Computed values

r2SCAN ΔSCF gives a Bi–Sn defect pair (Bi<sub>Si</sub>–Sn<sub>Si</sub>) in c-Si (charge +1, atom: Bi with 3 Si at 2.60 to 2.61 Å and 1 Sn at 2.79 Å, part of the defect) (remark: such values missed their lab check, which had only other elements; one k-point can split like atoms by about 0.3 eV; the frozen core may make Bi's shifts too large) a core-level Bi 4f binding-energy shift (relative to Bi on Si's site at charge +1) of -0.13 eV, an initial-state part of the Bi 4f shift (relative to Bi on Si's site at charge +1) of -0.11 eV and a final-state (screening) part of the Bi 4f shift (relative to Bi on Si's site at charge +1) of -0.02 eV.
HSE06 ΔSCF on r2SCAN geometries gives Bi at the Ga position in monoclinic Ga<sub>2</sub>O<sub>3</sub> (charge 0, on the Ga site with 6 O at 1.94 to 2.07 Å, atom: Bi with 6 O at 2.22 to 2.37 Å, part of the defect) (remark: such values missed their lab check, which had only other elements; the frozen core may make Bi's shifts too large) a core-level Bi 4f binding-energy shift (relative to Bi on Ga's site at charge +2) of -2.19 eV.
PBEsol ΔSCF on r2SCAN geometries predicts that Bi at the Zr position in monoclinic ZrO<sub>2</sub> (P2<sub>1</sub>/c) (charge +1, atom: Bi with 7 O at 2.08 to 2.33 Å, part of the defect) (remark: such values missed their lab check, which had only other elements; the frozen core may make Bi's shifts too large; less sure, as charge may have moved towards the hole) has a core-level Bi 4f binding-energy shift (relative to Bi on Zr's site at charge -1) of 1.23 eV.